First-principles data

Calculations on an isolated slab with 8 metal-atom layers built from bulk ferroelectric Pca21 ZrO2 in the (101) orientation (polar axis c, with 3 NH3 taken up on each face per 37 Å² cell) with one-shot HSE06 on r2SCAN+rVV10 orbitals and geometries (remark: not checked against measurements; it may have no barrier to the lower form; sensitive to the arrangement of H; only metastable; the k-mesh can miss a band edge) yield an electron affinity (from the bulk band edge, polarization's negative face) of 0.53 eV.

Calculations on a free-standing (101) slab of tetragonal (P42/nmc) HfO2 with 8 cation layers (indexed on a 3.6 × 3.6 × 5.2 Å cell, with 4 H2O taken up on each face per 45 Å² cell) with one-shot HSE06 on r2SCAN+rVV10 orbitals and geometries (remark: not checked against measurements; it may have no barrier to the lower form; sensitive to the arrangement of H; only metastable; the k-mesh can miss a band edge) yield an electron affinity (from the bulk band edge, mean of both faces) of 0.05 eV.

With r2SCAN+rVV10, we obtain for a free-standing (100) film of 7 cation layers cut from tetragonal (P42/nmc) Hf0.5Zr0.5O2 (indexed on a 3.6 × 3.6 × 5.2 Å cell, Hf and Zr in alternate planes, bare) (remark: not checked against measurements; it may have no barrier to the lower form; only metastable; the k-mesh can miss a band edge) an electron affinity (from the bulk band edge, mean of both faces) of 2.31 eV.